With r2SCAN+rVV10, we obtain for K2AcPuS4 (#10) a magnetic moment at the Pu site of 4.76 μ_B.
With r2SCAN meta-GGA, we obtain for Fe3Pd12Zn (#123) a plasma frequency ωp of 4.65 eV, an rms electron group velocity at EF of 4.32 ×10⁵ m/s, a ρ0 × λ of 13.1 ×10⁻¹⁶ Ω m², an ωp,min of 4.53 eV, a ħω_p (max) of 4.70 eV and a ρλ product along the best axis of 12.3 ×10⁻¹⁶ Ω m².
Calculations on TiGeO4 (#65) with r2SCAN meta-GGA yield a magnitude of e²qQ/h at the Ge site of 18.2 MHz and a highest-frequency Ge NQR line of 2.94 MHz.
Calculations on C18H18N4O8S2Zn (#2) with r2SCAN+rVV10 yield a computed band gap of 2.81 eV.
Calculations on Ca4Mg4Fe3H22 (#215) with r2SCAN+SOC yield a valence-band spin-splitting energy of 0.00 meV and a magnitude of the conduction-band spin splitting of 0.00 meV.
With r2SCAN meta-GGA, we obtain for Ti2CoNiIr2Al2 (#115) a Ti 3d orbital occupancy per atom of 2.9, an EF-referenced center of mass of the occupied Ti 3d partial DOS of -2.95 eV, a Co 3d orbital occupancy per atom of 7.8, an EF-referenced center of mass of the occupied Co 3d partial DOS of -2.45 eV, a Ni 3d orbital occupancy per atom of 8.9 and an EF-referenced center of mass of the occupied Ni 3d partial DOS of -2.27 eV.
With r2SCAN+rVV10, we obtain for NH4V3O8 (#11) an average volume per atom of 10.1 Å3/atom.
With HSE06 hybrid DFT, we obtain for Na2Hf(OH)6 (#148) a computed Eg (direct) of 6.56 eV, a computed band gap including spin-orbit coupling of 6.53 eV and a computed lowest direct bandgap including spin-orbit interaction of 6.53 eV.